TaNiLaCaO$_{6}$(010) (#7), against: GaAs by band alignment (HSE06, as a correction to r2SCAN+U) (remark: about 0.4 eV less on a face of like energy) → barrier for electrons from GaAs by HSE06 2.04 eV
Mo$_{2}$Ra$_{3}$O$_{9}$(01$\bar{1}$2) (#167), against: GaAs by band alignment (HSE06, as a correction to r2SCAN+U) → barrier for electrons from GaAs by HSE06 1.42 eV, barrier for holes from GaAs by HSE06 1.42 eV, limiting barrier from GaAs by HSE06 at the most stable face 1.42 eV
pseudobrookite TiSc$_{2}$O$_{5}$(110), against: GaAs by band alignment (HSE06, as a correction to r2SCAN) → barrier for electrons from GaAs by HSE06 1.46 eV, barrier for holes from GaAs by HSE06 2.11 eV, limiting barrier from GaAs by HSE06 at the most stable face 1.46 eV
TiGd$_{2}$O$_{5}$(100) (#14) by band alignment (HSE06, as a correction to r2SCAN) (remark: about 0.8 eV less on a face of like energy) → barrier for electrons from GaAs by HSE06 2.34 eV